| Crystal | Space group | Case | Functional | Remark | Result |
|---|---|---|---|---|---|
| cubic In2O3 | - | Va_In-F_O, In site with O coordination number 6 and average bond distance 2.19 Å, supercell moment 2 μB for charge +2, 1 μB for charge +1 | DFT-HSE06 | the same atoms are lower as another defect; the carrier changes its orbital on the way; the host also self-traps holes; such barriers missed their lab check, and real ones can be far lower | Eb (Marcus), hole capture, q = +1 0.04 eV |
| zinc blende SiGe | - | point defect Ta_Si, an ordered alloy, charge 0, spin 1/2, about D2d symmetry, nucleus: Ta with 4 Ge at 2.53 Å, part of the defect and with the most spin | DFT-HSE06 | - | Voronoi spin population of the atom 0.801 electrons; s-orbital spin population in the atom's PAW sphere 0.151 electrons; p-projected spin magnetization within the atom's PAW sphere -0.001 electrons; d-projected spin magnetization within the atom's PAW sphere 0.618 electrons; Nf↑ − Nf↓ in the atom's PAW sphere -0.001 electrons |
| Si diffusion along the Σ11 (332)[1-10] symmetric tilt grain boundary in bcc Mo | - | - | DFT-PBEsol | the same calculation in r2SCAN missed its lab check | Em(Si_Mo–V_Mo) along [1-10] 1.99 eV; Em(Si_Mo–V_Mo) along [11-3] 1.74 eV; migration activation energy Em of interstitial(cy) Si parallel to [1-10] 2.36 eV; migration activation energy Em of interstitial(cy) Si parallel to [11-3] 1.88 eV |
| [Au(C2H3O2)(OH)]⁻ dissolved in water | - | linear, singlet, ligand bound by 1 carboxyl O; ligand, in any protonation state: acetate | ωB97M-V/SMD//B3LYP-D4 with 12 explicit outer waters | - | intrinsic atomic orbital charge summed over the explicit outer waters -0.36 e |
| TiSi2 | Fddd | randomly placed Ni atoms on Ti sites, 11.9 per 100 lattice sites, or 36% of the Ti sites, atoms at rest, averaged over directions | LDA + Kubo-Greenwood on PBEsol geometries | - | ρ_res 181 micro-ohm cm; residual electrical resistivity normalized by defect concentration 15 μΩ cm per % of sites |
| the aqueous cleavage of the Si-O bond of Si(CH2CH2CF3)(OH)2-OSiH3 (a cluster model of a low-k film or a silane's monolayer) by HF2⁻ | - | 3 further explicit waters, etchant at 1 mol/L, associative path | ωB97M-V/C-PCM//B3LYP-D4 | this method missed its lab check | Δ‡G at 25 °C (greatest increase from the reactants or any preceding local minimum) 57.2 kJ mol⁻¹; common logarithm of the transition-state theory (TST) rate per bond per second in 1 molar etchant at 25 °C 2.8 |
| gaseous C2F5CH=CH2 | - | name: 3,3,4,4,4-pentafluoro-1-butene | binary-encounter-Bethe (BEB) theory on G0W0 levels//ωB97X-D3(BJ) | not checked against measurements | σ_ion (total, electron impact, 12 eV) 0.0536 Å²; σ_ion (total, electron impact, 15 eV) 0.436 Å²; σ_ion (total, electron impact, 20 eV) 2.14 Å²; σ_ion (total, electron impact, 30 eV) 6.19 Å²; σ_ion (total, electron impact, 50 eV) 10.7 Å²; σ_ion (total, electron impact, 70 eV) 12.5 Å² |
| the reaction MoBr* → Mo* + Br* on Si-terminated hexagonal MoSi2(10-11) | - | - | harmonic transition-state theory on RPBE//rev-vdW-DF2 | the surface itself rearranges; no saddle, and the path may rise further | log10 kb (s⁻¹ per site, unit coverages) at 300 °C 13.1 |